Calculated properties

Pnma YAlO3(001) deposited on Fd-3m Lu2Sn2O7(110), lattice match 2 | r2SCAN+rVV10 with HSE06 band edges | E_v(film) - E_v(substrate) -0.281 eV | E_c(film) - E_c(substrate) 2.62 eV
Cm ScAl3N4(010) [wurtzite (11-20)] deposited on P63mc ZnO(11-20) | r2SCAN+rVV10 with HSE06 band edges | E_v(film) - E_v(substrate) 0.278 eV | E_c(film) - E_c(substrate) 2.80 eV
Fm-3m BaF2(110) deposited on I-42d AgAlSe2(101), lattice match 2 | r2SCAN+rVV10 with HSE06 band edges | E_v(film) - E_v(substrate) -3.72 eV | E_c(film) - E_c(substrate) 2.80 eV
Fm-3m KF(100) deposited on F-43m BN(110) | r2SCAN+rVV10 with HSE06 band edges | E_v(film) - E_v(substrate) -3.93 eV | E_c(film) - E_c(substrate) -1.32 eV